Calculated properties

With r2SCAN, we obtain for SnHgCu$_2$S$_2$Se$_2$ (space group No. 1) a formation energy of -0.3 eV per atom. Calculations on the (11-20) surface of SrLaPt2P2 (space group P-3m1) (4.1 Å film) with HSE06 (remark: doubtful) yield a density of states within about 0.2 eV of the Fermi level of 0.293 states/eV per atom.